Computed values

[ωB97M-V//ωB97X-D3(BJ)] gas-phase dissociation Se(iPr)Cl⁻ → Se(iPr) + Cl⁻ (remark: not checked against measurements): ΔE of dissociation at 0 K = 0.58 eV
[ωB97M-V//ωB97X-D3(BJ)] gaseous BOI, name: iodooxoboron (remark: not checked against measurements): vertical ionisation energy (VIE) = 10.97 eV, adiabatic ionization energy = 10.93 eV, EA_ad = 0.69 eV, anion VDE = 2.31 eV
[DFT-r2SCAN] amorphous oxide of Ga and Zn in the atomic ratio 2:1, Ga atom (bonded to 4 O; 3.27 Å from the defect) at interstitial H (charge -1; as H on metal; nearest metals Ga at 1.6 Å, Zn at 1.8 Å, Ga at 2.9 Å, Ga at 3.2 Å and Zn at 3.2 Å) (remark: such values missed their lab check; a learned potential made the glass; usually not the lowest form at this charge; includes a lasting rearrangement of the glass): NQCC C_Q for Ga-71 = 18.3 MHz, ηQ = 0.66
[DFT-PBEsol] zinc blende GeSi in F-43m, Ca at the Si position, ordered model, neutral, Ca relaxed off the site (remark: rough, as its electronic state depends on the k-points; rough, as it relaxed to another structure than r2SCAN's; that move may be an artifact of one k-point; rough, as its distortion may be an artifact of one k-point): shortest Ca–Ge distance among the neighbors of Ca and of its initial site = 2.85 Å, distance r(Ca–Ge) for the 2nd to 3rd nearest of the Ge atoms adjacent to Ca or to its site before relaxation = 2.88 Å, Ca–Ge distance (4th nearest Ge among the neighbors of Ca and of its original site) = 2.92 Å, d(Ca–Si) for the 2 closest Si neighboring Ca or its starting site = 3.18 Å